DFT results

Task: estimate the r2SCAN result for Ta$_{2}$TiCo$_{9}$ (P$\bar{3}$m1, #164) (-3% (0001) biaxial strain).
Answer: ε$_{⊥}$ (normal to the (0001) plane) 1.571 %

Q: What does HSE06 give for Rh$_{2}$PdGa (I4/mmm, #139)?
A: The electronic density of states near the Fermi level (within about 0.2 eV) is 0.900 states/eV per atom and the average electron speed at the Fermi level is 3.105 10⁵ m/s.

Q: What does LDA give for ZrTi3Te8 (R-3m) (remark: doubtful)?
A: The electronic density of states near the Fermi level (within about 0.4 eV) is 0.515 states/eV per atom.

Q: What does MACE-MPA-0 (machine-learned potential) give for MgZnZr6O2 (Fm-3m)?
A: The G$_{VRH}$ is 55.34 GPa, the aggregate Young's modulus Y (VRH) is 144.1 GPa, the highest Γ-point phonon frequency of the simulation cell is 468.8 1/cm, the isotropic Poisson ratio (VRH) is 0.302, the longitudinal wave speed c$_{L}$ in a polycrystal is 5.603 km s⁻¹ and the transverse wave speed c$_{T}$ in a polycrystalline solid is 2.983 km s⁻¹.

Task: estimate the PBEsol result for CaAs$_{2}$ (P2$_{1}$/m, #11).
Answer: highest Γ-point phonon frequency of the simulation cell 244.3 1/cm

Q: What does SevenNet-0 (machine-learned potential) give for Ba2LaRuO6 (barium lanthanum ruthenium oxide) (R-3, rhombohedral) (-1.5% equibiaxial strain in (0001)) (remark: not the ground state; without LO-TO splitting)?
A: The highest optical phonon frequency at Γ is 713 1/cm.

Task: estimate the PBEsol result for Hf$_{2}$Nb$_{4}$CN$_{5}$ (P3m1, #156) (remark: without LO-TO splitting).
Answer: highest optical phonon frequency at Γ 653 1/cm

Task: estimate the SevenNet-0 (machine-learned potential) result for Ba$_{2}$La$_{2}$O$_{2}$SeS$_{2}$ (C2/m, #12).
Answer: atomic volume 27.6 Å3/atom